First-principles data

K4CdBr6 (space group R-3c), holes by r2SCAN + spin-orbit coupling (remark: The holes are so heavy that they may hop rather than move in bands, which the calculation assumes) -> maximum power factor divided by relaxation time at 300 K 7.1 ×10¹⁰ W/(m K² s), maximum power factor divided by relaxation time at 600 K 8.7 ×10¹⁰ W/(m K² s), maximum power factor divided by relaxation time at 900 K 9.0 ×10¹⁰ W/(m K² s)
FeNi2InC (space group P4/mmm) by r2SCAN + spin-orbit coupling -> orbital moment of Fe for a-axis magnetisation 0.018 Bohr magnetons, orbital moment μL of Fe for b-axis magnetisation 0.021 Bohr magnetons
Al3 Ir2 Pt1 Zr3 (space group P-62m) by r2SCAN -> Vzz(Ir) 44.8 ×10²¹ V/m², ηQ(Ir) 0.00
Au2 Nb3 Ta4 (space group C2/m) by r2SCAN -> Vzz(Au) 14.4 ×10²¹ V/m², ηQ(Au) 0.31, magnitude of e²qQ/h at the Au site 191 MHz, highest pure quadrupole resonance frequency of gold 96.9 MHz